Relaxed structures from a DFT study of these cases:
- an O vacancy with added 2 H near the interface of amorphous SiO2 on amorphous InGaZnO4
- an O vacancy near the interface of amorphous SiO2 on amorphous InGaZnO4

They can include metastable forms and reference structures, such as a clean host or a free molecule. Learned potentials proposed many of the starting structures, and made any amorphous part.

A periodic cell (Ga20H2In20O149Si35Zn20, charge +2), relaxed in r2SCAN:
246
Lattice="11 0 0 0 11 0 0 0 26.3236" pbc="T T T"
O 6.869 4.504 0.129
Si 9.242 10.025 0.097
O 7.551 9.917 0.167
O 9.673 0.529 0.275
O 6.642 1.848 0.356
O 4.558 3.754 0.382
O 1.486 7.468 0.496
Zn 8.745 2.091 0.632
Ga 6.217 0.117 0.722
O 2.161 2.521 0.744
Zn 0.37 5.822 0.734
O 2.085 10.451 0.799
In 5.295 5.767 0.885
O 9.463 6.088 1.015
O 6.506 7.461 1.125
O 9.916 9.057 1.234
In 8.486 7.605 1.913
Ga 0.876 8.696 1.944
Zn 2.897 3.899 2.054
In 1.884 0.993 2.222
O 8.993 3.219 2.156
O 0.997 4.719 2.249
O 6.014 10.763 2.482
O 4.246 5.362 2.651
O 2.681 8.442 2.825
Zn 4.601 9.354 2.754
Ga 10.623 3.585 2.893
O 5.951 2.843 3.132
O 10.94 7.446 3.095
O 0.713 10.233 3.136
O 0.379 1.978 3.289
O 3.486 10.917 3.335
O 3.079 2.524 3.46
Zn 7.812 2.5 3.492
Zn 3.622 6.971 3.747
O 8.101 8.553 3.699
Ga 5.532 4.513 3.778
O 6.986 5.638 3.911
Zn 7.368 10.304 3.887
In 5 1.208 4.013
Zn 0.734 5.888 3.999
O 8.523 0.837 4.239
Ga 2.218 9.833 4.165
O 5.095 8.184 4.275
O 10.302 4.495 4.525
In 10.61 0.603 4.671
In 9.924 8.172 4.781
O 2.398 6.116 4.941
Zn 6.793 7.399 4.915
Ga 2.531 2.209 5.207
O 6.109 10.88 5.278
O 1.722 0.558 5.399
O 4.743 4.582 5.44
In 8.351 4.947 5.41
O 7.258 3.145 5.551
O 2.649 9.007 5.713
O 10.58 9.82 5.753
O 4.239 1.899 5.921
O 8.573 6.963 5.864
Zn 4.987 9.306 5.981
O 0.179 6.985 6.088
O 10.089 1.849 6.328
O 1.838 3.564 6.297
Ga 3.143 4.984 6.298
In 7.91 1.252 6.373
Zn 10.837 3.646 6.368
Ga 1.877 7.529 6.521
Ga 5.613 3.511 6.729
O 6.2 7.95 6.944
O 9.427 4.782 7.306
In 1.979 10.49 7.263
O 3.013 6.401 7.447
O 8.178 10.498 7.44
Ga 9.997 6.628 7.51
O 6.118 1.84 7.613
O 6.589 4.919 7.632
Zn 10.04 9.813 7.624
O 4.227 10.154 7.589
Ga 4.487 0.975 7.665
O 3.986 3.908 7.896
Ga 7.511 8.838 7.878
O 2.723 1.272 8.199
O 1.548 8.619 8.172
O 9.204 8.122 8.289
Zn 10.334 1.652 8.368
Ga 2.365 3.041 8.444
Zn 5.665 6.613 8.355
O 8.469 2.241 8.463
O 0.293 10.986 8.483
Ga 7.956 4.055 8.601
O 0.53 3.249 8.76
O 0.36 6.16 8.778
Ga 6.79 1.512 9.413
In 2.286 6.974 9.399
O 4.354 7.646 9.483
O 6.844 9.144 9.587
O 5.015 0.743 9.699
Ga 10.777 4.687 9.672
In 4.756 9.632 9.737
Zn 4.808 4.119 9.82
O 6.6 3.344 9.925
O 8.944 4.887 9.956
Zn 0.915 9.666 9.988
O 3.103 3.056 10.242
O 6.324 6.167 10.408
O 3.505 5.576 10.586
O 2.837 10.143 10.745
O 7.661 0.765 10.855
In 8.361 9.729 10.853
O 10.332 10.355 10.925
In 3.144 1.149 10.978
O 1.395 8.024 11.086
Ga 7.952 5.892 11.217
O 0.543 5.002 11.337
Ga 4.807 6.771 11.283
O 9.787 2.52 11.473
Zn 2.37 4.297 11.531
O 9.017 7.324 11.669
In 7.759 2.735 11.782
Ga 10.611 0.913 11.888
O 1.297 1.64 12.017
O 4.799 8.546 12.005
In 0.14 6.949 12.347
O 5.755 2.56 12.381
Zn 10.614 3.846 12.619
O 7.63 4.697 12.595
In 2.723 8.963 12.696
O 7.609 9.565 12.791
O 3.64 1.134 13.062
O 4.601 5.779 13.073
O 2.2 6.907 13.394
O 9.957 0.104 13.501
Si 5.137 1.579 13.549
O 2.492 4.209 13.471
Zn 8.544 7.994 13.499
Ga 5.818 9.245 13.472
O 5.983 0.194 13.696
Zn 7.95 0.307 13.724
O 10.24 5.515 13.656
O 10.426 8.421 13.771
O 1.404 10.176 13.762
In 5.972 4.268 13.882
Si 3.147 5.675 13.872
In 1.962 2.079 14.018
O 8.267 2.218 14.104
O 10.916 2.757 14.192
Si 10.882 9.92 14.2
O 6.738 7.796 14.369
O 4.162 9.216 14.464
O 5.075 2.586 14.789
Si 9.541 2.613 15.036
Si 9.815 5.532 15.196
O 6.404 5.348 15.531
O 3.449 5.703 15.476
O 8.714 6.68 15.499
Si 7.058 6.781 15.609
O 9.294 4.089 15.753
O 10.493 10.106 15.795
O 2.021 2.018 16.031
Si 4.133 9.691 16.02
O 0.152 5.838 16.086
O 9.795 1.638 16.307
O 5.469 10.564 16.278
O 2.815 10.529 16.387
O 7.991 10.802 16.481
Si 9.582 0.083 16.698
O 4.451 3.761 17.028
Si 3.717 5.163 16.968
O 6.696 7.481 17.023
Si 2.522 0.957 17.102
O 4.227 8.464 17.06
Si 6.588 0.202 17.223
O 6.385 1.809 17.346
Si 0.758 5.644 17.521
H 10.071 4.058 17.646
O 2.202 4.995 17.646
Si 5.307 7.561 17.847
O 3.857 1.399 17.92
Si 5.012 2.518 17.858
O 4.542 6.145 17.95
O 1.432 0.726 18.289
O 10.666 4.479 18.322
O 9.934 10.918 18.269
O 0.596 6.978 18.385
O 6.537 10.599 18.729
Si 0.09 0.638 19.131
O 5.74 8.152 19.303
O 5.32 3.059 19.365
O 10.585 2.152 19.518
O 2.644 8.306 19.558
Si 1.316 7.424 19.753
Si 10.716 3.677 19.903
Si 5.922 9.67 19.887
O 4.412 10.085 20.355
O 1.793 6.058 20.499
O 0.281 10.901 20.541
O 3.017 3.637 20.585
Si 4.664 3.758 20.634
O 4.984 5.349 20.692
O 0.275 8.249 20.656
O 9.445 4.187 20.771
Si 1.718 4.51 20.866
Si 3.394 8.953 20.864
O 6.795 9.784 21.233
Si 0.65 9.63 21.452
O 4.091 7.737 21.689
O 2.237 9.618 21.778
Si 4.877 6.361 21.949
O 5.163 3.037 21.974
Si 8.95 3.975 22.321
O 6.381 6.688 22.407
O 7.749 2.933 22.454
O 1.554 4.625 22.591
O 8.776 7.975 22.827
O 10.839 9.657 22.819
Si 6.802 10.337 22.774
O 6.159 0.825 22.901
H 0.637 4.217 22.86
Si 6.269 2.422 22.969
O 8.567 5.377 23.038
O 10.344 3.509 23.087
O 4.044 5.479 23.07
O 8.381 10.56 23.119
Si 7.75 6.802 23.229
Si 9.398 9.358 23.453
O 6.115 9.282 23.765
Si 2.711 5.049 23.851
O 5.94 2.997 24.444
O 2.177 6.367 24.603
O 2.774 3.663 24.66
Si 10.516 3.355 24.758
O 7.456 6.827 24.826
O 0.65 2.233 24.931
O 2.746 9.076 25.045
O 9.608 9.242 25.037
O 2.97 0.918 25.108
O 9.012 3.12 25.291
O 10.886 4.826 25.333
Si 2.196 2.325 25.466
In 6.085 8.439 25.614
In 8.635 5.244 25.712
Si 2.643 7.558 25.651
Si 3.108 10.455 25.876
O 4.202 7.185 26.04
Si 5.936 3.207 26.06
O 4.721 10.25 26.299

A periodic cell (Ga20H2In20O149Si35Zn20, charge +4), relaxed in r2SCAN:
246
Lattice="11 0 0 0 11 0 0 0 26.3236" pbc="T T T"
O 4.542 10.236 0.035
O 6.572 4.551 0.123
Si 8.956 9.997 0.127
O 9.405 0.483 0.409
O 6.458 1.907 0.437
O 4.311 3.727 0.619
O 1.484 7.419 0.588
Ga 6.079 0.153 0.705
Zn 8.635 2.104 0.751
O 1.83 2.296 0.848
In 5.06 5.828 0.907
O 1.973 10.24 0.9
O 9.256 6.063 1.061
O 6.065 7.684 1.339
O 9.399 9.008 1.315
Zn 0.132 6.156 1.358
In 8.092 7.555 1.914
Zn 2.862 3.778 2.013
Ga 1.314 8.691 2.006
In 1.944 0.873 2.334
O 9.07 3.216 2.252
O 1.04 4.676 2.319
O 6.137 10.728 2.479
Zn 4.903 9.134 2.656
O 4.317 5.353 2.769
Ga 10.729 3.482 2.947
O 2.971 8.371 2.884
O 0.223 7.376 3.03
O 6.077 2.803 3.189
O 0.886 10.097 3.275
O 3.639 10.852 3.29
O 0.507 1.921 3.454
O 3.179 2.468 3.468
Zn 7.923 2.446 3.571
Ga 5.657 4.492 3.761
O 8.149 8.462 3.788
Zn 7.533 10.272 3.834
O 7.122 5.628 3.913
Zn 3.843 6.92 3.892
In 5.123 1.141 3.993
Zn 0.899 5.791 4.13
Ga 2.477 9.78 4.226
O 8.665 0.783 4.261
O 5.267 8.167 4.376
O 10.45 4.437 4.585
In 10.066 8.109 4.645
In 10.734 0.516 4.755
O 2.562 6.068 5.022
Zn 6.942 7.349 5.022
Ga 2.651 2.16 5.206
O 6.303 10.88 5.304
In 8.504 4.903 5.388
O 1.879 0.49 5.459
O 4.916 4.546 5.459
O 7.431 3.108 5.598
O 2.845 8.954 5.776
O 10.545 9.733 5.755
O 4.363 1.834 5.925
O 8.781 6.899 5.887
O 0.338 6.977 6.038
Zn 5.181 9.311 5.999
Ga 3.325 4.919 6.339
In 7.998 1.144 6.354
O 10.174 1.8 6.369
O 1.986 3.495 6.359
Zn 10.96 3.582 6.394
Ga 2.04 7.464 6.522
Ga 5.812 3.494 6.724
O 6.382 7.941 6.975
O 9.562 4.735 7.341
In 2.206 10.453 7.298
Ga 10.116 6.62 7.443
O 3.182 6.351 7.48
Ga 4.676 0.987 7.644
O 6.298 1.84 7.649
Zn 10.195 9.776 7.641
O 4.424 10.163 7.612
O 8.312 10.54 7.637
O 6.732 4.909 7.657
O 4.149 3.851 7.887
Ga 7.675 8.831 7.909
O 1.698 8.587 8.177
O 2.94 1.235 8.342
Zn 10.473 1.605 8.34
Zn 5.791 6.601 8.326
O 9.352 8.095 8.323
Ga 2.494 3.022 8.415
O 0.486 10.973 8.431
O 8.645 2.22 8.609
Ga 8.125 4.044 8.587
O 0.481 6.148 8.738
O 0.665 3.206 8.784
In 2.412 6.935 9.381
Ga 7.023 1.473 9.475
O 4.482 7.662 9.451
Ga 10.914 4.677 9.648
O 6.977 9.082 9.621
In 4.923 9.629 9.733
O 5.273 0.71 9.772
Zn 4.963 4.121 9.757
O 6.749 3.339 9.924
Zn 1.076 9.646 9.912
O 9.075 4.86 10.007
O 3.253 3.099 10.233
O 6.466 6.184 10.374
O 3.672 5.589 10.544
O 2.986 10.153 10.742
In 3.297 1.162 10.8
In 8.536 9.58 10.813
O 10.436 10.315 10.758
O 7.946 0.803 11.041
O 1.551 8.056 11.063
Ga 8.089 5.955 11.172
Ga 4.944 6.82 11.201
O 0.745 5.039 11.276
Zn 2.586 4.327 11.537
Ga 10.595 0.945 11.587
O 9.957 2.668 11.591
O 9.164 7.388 11.609
In 7.928 2.935 11.701
O 1.351 1.52 11.783
O 4.927 8.581 11.953
O 5.893 2.611 12.323
In 0.305 6.967 12.271
O 7.698 4.829 12.623
In 2.86 9.007 12.628
Zn 0.045 3.853 12.676
O 7.724 9.533 12.768
O 3.725 1.225 13.007
O 4.679 5.88 13.011
O 10.072 0.165 13.263
Zn 8.025 0.434 13.256
O 2.311 7.059 13.427
Zn 8.686 7.997 13.446
Ga 5.931 9.297 13.385
Si 5.244 1.648 13.495
O 2.52 4.359 13.454
O 10.425 5.543 13.546
O 6.071 0.249 13.559
In 5.937 4.344 13.681
O 10.579 8.502 13.697
In 1.848 1.479 13.801
Si 3.227 5.781 13.847
O 1.495 10.338 13.798
Si 10.909 10.028 14.073
O 8.444 2.124 14.19
O 6.736 7.696 14.217
O 0.183 2.671 14.338
O 4.27 9.346 14.386
O 5.217 2.679 14.729
Si 9.683 2.679 14.998
Si 10.008 5.63 15.086
O 8.842 6.767 15.311
O 3.73 5.779 15.397
O 9.372 4.189 15.514
O 6.626 5.344 15.506
Si 7.222 6.903 15.513
O 10.479 10.339 15.637
Si 4.272 9.844 15.929
O 0.284 6.05 15.97
H 6.954 4.714 16.162
O 5.594 10.73 16.189
O 2.959 10.778 16.21
O 10.011 1.845 16.532
O 8.068 0.079 16.586
Si 9.645 0.118 16.751
O 1.591 1.927 16.82
Si 3.835 5.323 16.942
O 6.848 7.617 16.882
O 4.354 8.627 16.983
O 4.425 3.837 17.073
Si 6.606 0.409 17.236
O 6.365 2.009 17.325
Si 2.581 0.75 17.45
Si 0.785 5.579 17.428
Si 0.269 2.553 17.546
O 0.105 4.11 17.619
O 2.358 5.383 17.565
Si 5.464 7.72 17.749
O 4.822 6.249 17.823
Si 4.993 2.623 17.949
O 3.894 1.435 18.025
O 10.131 10.714 18.213
O 0.293 6.646 18.513
O 1.726 10.976 18.577
O 6.454 10.819 18.721
O 0.067 1.944 19.005
Si 0.27 0.34 19.204
O 5.94 8.319 19.156
O 2.419 8.058 19.436
O 5.293 3.073 19.456
Si 1.032 7.274 19.803
Si 5.782 9.817 19.805
O 4.168 10.053 19.941
H 7.954 4.761 20.491
O 0.031 8.333 20.494
O 3.02 4.072 20.562
Si 3.253 8.875 20.584
Si 4.631 3.834 20.702
O 5.356 5.309 20.713
O 0.132 10.927 20.72
O 1.395 6.109 20.84
O 8.741 4.515 20.986
O 6.493 10.005 21.216
O 4.332 7.878 21.268
Si 0.518 9.537 21.474
Si 2.338 5.093 21.632
O 2.139 9.436 21.632
Si 4.886 6.46 21.777
O 4.8 2.969 22.047
Si 8.541 4.005 22.496
O 3.574 5.785 22.463
O 7.268 3.072 22.706
O 6.184 6.657 22.697
O 1.427 4.449 22.78
Si 6.606 10.371 22.805
O 10.728 9.502 22.852
O 9.843 3.212 23.025
O 8.613 7.915 22.961
O 5.939 0.823 23.102
Si 5.859 2.421 23.131
O 8.217 10.5 23.079
O 8.344 5.339 23.509
Si 7.563 6.826 23.486
Si 9.255 9.333 23.492
O 5.913 9.244 23.699
Si 1.533 4.757 24.357
O 5.423 2.954 24.597
Si 10.287 3.131 24.577
O 1.97 6.276 24.665
O 0.348 1.968 24.908
O 2.417 3.546 24.98
O 0.015 4.579 24.966
O 2.594 8.986 25.04
O 7.275 6.971 25.086
O 9.498 9.313 25.074
O 2.695 0.773 25.188
O 8.954 3.205 25.492
Si 1.846 2.124 25.564
Si 2.505 7.458 25.623
In 5.812 8.506 25.586
In 8.415 5.207 25.771
O 4.084 7.127 25.934
Si 2.935 10.333 25.911
Si 5.638 3.207 26.177
O 7.273 9.975 26.274

A periodic cell (Ga20H2In20O149Si35Zn20, charge +2), relaxed in r2SCAN:
246
Lattice="11 0 0 0 11 0 0 0 26.3236" pbc="T T T"
Si 9.278 10.002 0.015
O 9.735 0.512 0.055
O 6.917 4.5 0.077
O 7.591 9.935 0.128
O 6.739 1.858 0.383
Zn 8.86 2.073 0.547
O 4.631 3.744 0.481
Zn 0.452 5.839 0.629
O 1.5 7.555 0.576
Ga 6.278 0.13 0.727
O 2.123 2.552 0.709
O 2.229 10.529 0.823
O 9.558 6.085 0.916
In 5.409 5.778 0.956
O 6.738 7.38 1.043
O 9.963 9.104 1.197
Zn 2.926 3.928 2.032
In 8.659 7.578 1.95
Ga 0.857 8.715 2.002
O 9.044 3.191 2.084
In 1.927 1.035 2.229
O 1.019 4.759 2.198
O 6.015 10.752 2.472
O 4.272 5.388 2.665
Zn 4.573 9.387 2.793
Ga 10.653 3.613 2.852
O 2.643 8.469 2.887
O 5.974 2.849 3.124
O 10.843 7.466 3.099
O 0.718 10.278 3.126
O 0.407 2.011 3.283
Zn 7.84 2.503 3.425
O 3.104 2.554 3.446
O 3.498 10.944 3.382
O 8.113 8.559 3.688
Ga 5.537 4.507 3.797
Zn 3.614 6.985 3.759
O 6.995 5.631 3.889
Zn 7.376 10.305 3.879
In 5.032 1.225 4.029
Zn 0.709 5.915 3.992
O 8.529 0.851 4.207
Ga 2.2 9.886 4.205
O 5.097 8.189 4.267
O 10.294 4.513 4.481
In 10.612 0.637 4.663
In 9.89 8.204 4.841
O 2.375 6.128 4.929
Zn 6.79 7.397 4.893
Ga 2.549 2.23 5.198
O 6.123 10.881 5.274
O 1.728 0.582 5.397
O 4.74 4.604 5.449
In 8.347 4.943 5.41
O 7.241 3.153 5.544
O 2.651 9.024 5.731
O 10.62 9.849 5.752
O 4.253 1.92 5.92
O 8.545 6.961 5.864
Zn 4.987 9.31 5.992
O 0.165 6.998 6.09
O 10.081 1.876 6.311
O 1.836 3.582 6.266
Ga 3.13 5.002 6.295
In 7.907 1.27 6.364
Zn 10.847 3.664 6.352
Ga 1.861 7.552 6.533
Ga 5.604 3.522 6.74
O 6.192 7.954 6.939
O 9.436 4.784 7.287
In 1.987 10.507 7.274
O 2.998 6.417 7.442
O 8.193 10.489 7.379
Ga 9.999 6.624 7.528
O 6.123 1.845 7.62
O 6.593 4.924 7.633
Zn 10.051 9.832 7.632
O 4.231 10.167 7.594
Ga 4.494 0.985 7.682
O 3.98 3.927 7.9
Ga 7.509 8.849 7.861
O 2.729 1.293 8.184
O 1.535 8.634 8.179
O 9.206 8.134 8.273
Zn 10.338 1.673 8.361
Zn 5.671 6.627 8.37
O 0.301 0.014 8.474
O 8.471 2.242 8.457
Ga 2.375 3.053 8.468
Ga 7.951 4.054 8.607
O 0.538 3.265 8.748
O 0.362 6.163 8.777
Ga 6.797 1.505 9.428
In 2.281 6.985 9.406
O 4.346 7.657 9.486
O 6.846 9.16 9.566
O 5.015 0.749 9.705
Ga 10.777 4.689 9.679
Zn 4.815 4.128 9.839
In 4.757 9.639 9.755
O 6.605 3.342 9.925
O 8.941 4.926 9.93
Zn 0.92 9.686 9.997
O 3.112 3.059 10.255
O 6.307 6.17 10.402
O 3.494 5.581 10.581
O 2.838 10.158 10.755
O 7.668 0.748 10.865
In 8.371 9.678 10.862
O 10.321 10.373 10.888
In 3.154 1.161 11.013
O 1.388 8.041 11.086
Ga 7.943 5.906 11.21
O 0.547 5.016 11.331
Ga 4.792 6.771 11.297
O 9.781 2.556 11.428
Zn 2.369 4.302 11.543
O 8.989 7.358 11.653
In 7.746 2.728 11.794
Ga 10.59 0.939 11.853
O 1.285 1.644 11.999
O 4.78 8.546 12.017
O 5.721 2.564 12.373
In 0.139 6.968 12.352
Zn 10.58 3.884 12.61
O 7.617 4.705 12.576
In 2.706 8.975 12.715
O 7.585 9.53 12.784
O 3.617 1.165 13.098
O 4.595 5.776 13.066
O 2.2 6.915 13.384
O 9.948 0.112 13.456
O 2.485 4.214 13.479
Zn 8.534 7.976 13.532
Ga 5.788 9.242 13.491
Zn 7.929 0.273 13.64
Si 5.131 1.584 13.559
O 10.216 5.558 13.623
O 5.952 0.179 13.665
O 10.416 8.446 13.753
O 1.394 10.2 13.78
In 5.979 4.273 13.893
Si 3.142 5.681 13.876
In 1.908 2.083 14.017
O 8.226 2.164 14.003
O 10.87 2.759 14.159
Si 10.862 9.944 14.19
O 6.702 7.829 14.412
O 4.123 9.229 14.486
O 5.139 2.573 14.815
Si 9.466 2.619 14.966
Si 9.777 5.513 15.174
O 9.094 4.096 15.543
O 6.373 5.368 15.534
O 3.464 5.724 15.47
O 8.696 6.705 15.466
Si 7.043 6.791 15.626
O 10.441 10.136 15.775
O 2.019 2.019 16.023
Si 4.095 9.706 16.041
O 0.105 5.705 16.071
O 9.709 1.657 16.247
O 5.413 10.616 16.276
O 2.781 10.53 16.452
O 7.941 10.796 16.515
Si 9.533 0.113 16.683
O 4.461 3.789 17.023
Si 3.648 5.163 16.968
Si 2.48 0.978 17.126
O 6.677 7.453 17.062
O 4.229 8.482 17.083
Si 6.541 0.2 17.241
O 6.356 1.808 17.427
O 2.161 4.943 17.601
Si 0.657 5.53 17.558
Si 4.974 2.541 17.852
Si 5.273 7.533 17.857
O 3.813 1.439 17.961
O 4.479 6.133 17.983
O 0.675 7.032 18.202
O 1.387 0.773 18.308
O 9.896 10.985 18.254
H 8.523 3.26 18.366
O 10.681 4.604 18.464
O 6.452 10.556 18.732
Si 0.032 0.724 19.138
Si 9.711 3.535 19.166
O 5.694 8.088 19.34
O 5.26 3.127 19.398
O 10.538 2.208 19.585
Si 1.26 7.378 19.638
O 2.693 8.127 19.645
Si 5.878 9.613 19.892
O 1.531 5.915 20.348
O 4.38 10.014 20.415
O 0.244 8.27 20.516
O 0.225 10.938 20.536
O 2.814 3.454 20.571
O 9.196 4.14 20.628
Si 4.453 3.516 20.684
Si 3.351 8.892 20.921
O 4.234 5.275 21.028
Si 2.481 4.946 21.122
O 6.781 9.745 21.218
Si 0.589 9.618 21.369
O 2.167 9.594 21.752
O 4.042 7.732 21.87
O 5.049 2.963 22.042
Si 8.797 3.92 22.143
O 6.46 6.52 22.1
Si 4.865 6.404 22.185
H 10.798 2.725 22.398
O 7.627 2.874 22.43
O 2.085 4.971 22.665
O 8.754 7.909 22.726
O 10.785 9.598 22.747
Si 6.767 10.255 22.767
O 6.096 0.737 22.925
O 10.251 3.344 22.908
Si 6.194 2.331 23.021
O 8.592 5.288 22.97
Si 7.749 6.715 23.091
O 8.338 10.489 23.132
Si 9.366 9.276 23.403
O 4.439 5.664 23.565
O 6.098 9.143 23.712
Si 2.95 5.137 24.04
O 5.905 2.911 24.489
Si 10.603 3.437 24.665
O 2.944 3.692 24.737
O 7.379 6.74 24.664
O 0.76 2.337 24.753
O 2.333 6.364 24.872
O 9.574 9.115 24.989
O 3.025 0.957 25.075
O 10.93 4.932 25.132
O 2.816 9.107 25.094
O 9.118 3.171 25.221
Si 2.267 2.367 25.439
In 8.65 5.288 25.643
In 6.161 8.428 25.628
Si 2.733 7.64 25.816
Si 3.201 10.513 25.871
Si 5.978 3.193 26.103
O 4.822 10.315 26.217
O 4.28 7.327 26.293

A periodic cell (Ga20H2In20O149Si35Zn20, charge +2), relaxed in r2SCAN:
246
Lattice="11 0 0 0 11 0 0 0 26.3236" pbc="T T T"
O 4.297 7.326 0.001
Si 9.281 9.997 0.032
O 9.763 0.493 0.081
O 6.951 4.508 0.096
O 7.594 9.945 0.135
O 6.75 1.866 0.397
Zn 8.91 2.092 0.478
O 4.655 3.765 0.499
Zn 0.464 5.784 0.557
O 1.504 7.535 0.591
Ga 6.281 0.14 0.73
O 2.155 2.52 0.72
O 2.22 10.492 0.837
O 9.575 6.072 0.893
In 5.448 5.786 0.979
O 6.745 7.406 1.078
O 9.97 9.09 1.204
In 8.684 7.549 1.948
Zn 2.97 3.909 2.001
Ga 0.863 8.71 1.99
O 9.09 3.172 2.056
In 1.937 1.021 2.228
O 1.048 4.751 2.177
O 6.021 10.761 2.479
O 4.293 5.387 2.678
Ga 10.686 3.606 2.832
Zn 4.579 9.383 2.777
O 2.651 8.461 2.891
O 6 2.846 3.137
O 10.852 7.461 3.1
O 0.72 10.269 3.135
O 0.448 2.019 3.313
Zn 7.863 2.472 3.347
O 3.137 2.55 3.443
O 3.505 10.937 3.388
O 8.126 8.548 3.687
Ga 5.553 4.502 3.806
Zn 3.63 6.979 3.756
O 7.011 5.631 3.884
Zn 0.743 5.909 3.938
Zn 7.388 10.296 3.867
In 5.039 1.223 4.028
O 8.535 0.853 4.194
Ga 2.208 9.872 4.201
O 5.107 8.196 4.267
O 10.316 4.513 4.466
In 10.617 0.635 4.66
In 9.904 8.196 4.836
O 2.378 6.131 4.931
Zn 6.803 7.397 4.884
Ga 2.549 2.226 5.181
O 6.148 10.889 5.278
O 1.729 0.58 5.404
In 8.373 4.935 5.384
O 4.748 4.607 5.454
O 7.237 3.171 5.578
O 2.652 9.024 5.737
O 10.601 9.852 5.755
O 4.249 1.911 5.92
O 8.556 6.951 5.871
Zn 4.996 9.316 5.981
O 0.168 7.006 6.102
In 7.895 1.269 6.344
O 10.073 1.881 6.305
O 1.843 3.573 6.27
Zn 10.852 3.666 6.33
Ga 3.133 4.999 6.29
Ga 1.866 7.548 6.527
Ga 5.619 3.534 6.747
O 6.196 7.959 6.931
O 9.437 4.78 7.288
In 1.991 10.511 7.271
O 2.994 6.41 7.445
O 8.186 10.513 7.411
Ga 9.987 6.631 7.52
O 6.124 1.849 7.628
Zn 10.046 9.842 7.629
O 4.24 10.173 7.587
Ga 4.497 0.993 7.669
O 6.581 4.937 7.664
Ga 7.507 8.859 7.849
O 3.982 3.924 7.899
O 2.737 1.286 8.212
O 1.546 8.641 8.186
Zn 10.338 1.68 8.343
O 9.2 8.144 8.278
Zn 5.67 6.637 8.365
O 0.302 0.021 8.47
O 8.473 2.244 8.471
Ga 2.374 3.053 8.456
Ga 7.958 4.058 8.596
O 0.54 3.267 8.752
O 0.349 6.177 8.784
Ga 6.809 1.5 9.428
In 2.277 6.986 9.402
O 4.345 7.661 9.484
O 6.838 9.155 9.558
O 5.028 0.747 9.716
Ga 10.775 4.694 9.671
In 4.753 9.644 9.737
Zn 4.816 4.134 9.821
O 6.604 3.342 9.927
O 8.938 4.921 9.937
Zn 0.924 9.686 9.981
O 3.112 3.071 10.251
O 6.307 6.181 10.411
O 3.493 5.591 10.581
In 8.379 9.665 10.824
O 2.837 10.162 10.753
O 7.678 0.752 10.889
O 10.324 10.364 10.886
In 3.159 1.166 10.986
O 1.387 8.046 11.09
Ga 7.944 5.919 11.204
O 0.542 5.025 11.33
Ga 4.789 6.779 11.292
O 9.782 2.566 11.428
Zn 2.366 4.312 11.531
O 8.999 7.364 11.648
Ga 10.584 0.941 11.829
In 7.745 2.769 11.765
O 1.281 1.638 11.983
O 4.766 8.547 12.024
In 0.135 6.975 12.348
O 5.728 2.583 12.38
Zn 10.58 3.895 12.605
O 7.623 4.729 12.585
In 2.697 8.983 12.703
O 7.567 9.525 12.741
O 3.617 1.181 13.082
O 4.588 5.783 13.071
O 9.944 0.123 13.448
O 2.191 6.924 13.392
Zn 7.916 0.301 13.502
O 2.474 4.223 13.472
Zn 8.526 7.997 13.515
Ga 5.782 9.252 13.48
Si 5.129 1.595 13.553
O 10.222 5.568 13.634
O 5.946 0.184 13.654
O 10.405 8.455 13.761
O 1.39 10.203 13.792
In 5.976 4.281 13.888
Si 3.133 5.688 13.872
In 1.903 2.097 13.981
O 8.215 2.17 13.974
O 10.863 2.77 14.16
Si 10.853 9.955 14.184
O 6.714 7.856 14.418
O 4.119 9.236 14.491
O 5.135 2.577 14.817
Si 9.446 2.627 14.938
Si 9.76 5.512 15.174
O 9.066 4.097 15.532
O 6.358 5.39 15.528
O 3.446 5.726 15.472
O 8.692 6.707 15.486
Si 7.039 6.807 15.626
O 10.43 10.155 15.779
O 2.033 2.042 15.992
Si 4.091 9.715 16.041
O 0.08 5.673 16.099
O 9.672 1.673 16.234
O 5.393 10.647 16.279
O 2.77 10.538 16.459
O 7.921 10.784 16.559
Si 9.5 0.131 16.654
O 4.476 3.804 17.026
Si 3.653 5.17 16.965
Si 2.506 1.007 17.087
O 6.67 7.466 17.065
O 4.225 8.505 17.099
Si 6.517 0.207 17.261
O 6.362 1.821 17.448
O 2.167 4.931 17.607
Si 0.659 5.489 17.567
Si 4.981 2.561 17.866
Si 5.269 7.545 17.863
O 3.813 1.458 17.953
O 4.469 6.149 17.98
O 9.874 0.049 18.247
O 1.386 0.845 18.277
O 0.616 6.965 18.259
H 8.61 3.032 18.395
O 10.716 4.483 18.46
O 6.403 10.568 18.75
Si 0.089 0.594 19.114
Si 9.677 3.562 19.227
O 5.689 8.09 19.348
O 5.248 3.135 19.411
Si 1.233 7.303 19.688
O 2.654 8.073 19.676
O 10.592 2.149 19.779
Si 5.845 9.614 19.913
O 1.505 5.835 20.367
O 4.331 9.981 20.418
O 0.273 10.843 20.502
O 2.812 3.413 20.616
O 9.17 4.12 20.648
O 0.22 8.194 20.574
H 10.813 2.198 20.728
Si 4.454 3.504 20.715
Si 3.334 8.841 20.945
O 4.218 5.253 21.05
Si 2.471 4.903 21.176
O 6.743 9.768 21.235
Si 0.585 9.539 21.417
O 2.154 9.533 21.793
O 4.024 7.697 21.892
O 5.066 2.962 22.062
O 6.441 6.534 22.108
Si 8.886 3.888 22.239
Si 4.858 6.376 22.217
O 7.643 2.878 22.433
O 2.09 4.978 22.71
O 8.725 7.921 22.729
O 10.75 9.611 22.759
Si 6.743 10.269 22.793
O 10.281 3.359 22.873
O 6.087 0.752 22.953
Si 6.227 2.347 23.042
O 8.565 5.305 22.964
Si 7.732 6.713 23.103
O 8.317 10.495 23.144
Si 9.332 9.275 23.424
O 4.447 5.635 23.595
O 6.074 9.156 23.732
Si 2.961 5.102 24.084
O 5.923 2.932 24.506
Si 10.595 3.415 24.51
O 7.37 6.748 24.678
O 0.747 2.32 24.783
O 2.959 3.65 24.754
O 2.356 6.325 24.927
O 9.559 9.107 25.001
O 3.006 0.922 25.083
O 10.925 4.902 25.095
O 2.826 9.079 25.106
O 9.122 3.158 25.178
Si 2.239 2.334 25.44
In 8.693 5.255 25.602
In 6.172 8.426 25.645
Si 2.748 7.621 25.848
Si 3.196 10.49 25.883
Si 6.002 3.208 26.119
O 4.818 10.307 26.246
